r2SCAN+rVV10 gives the reaction O-SiH2(SiH3)* + O3 → O-SiH(SiH3)(OOOH)* (oxidant's insertion; following O-H* + Si3H8 → O-SiH2(SiH3)* + SiH4; the grafted Si is bonded to one O of the surface) on α-cristobalite SiO2(101) with 4.9 single silanols per nm² (1.63 nm² cell) an interatomic distance of the newly created Si-O bond in the reaction product of 1.68 angstrom and an interatomic distance of the newly created H-O bond in the reaction product of 0.98 angstrom.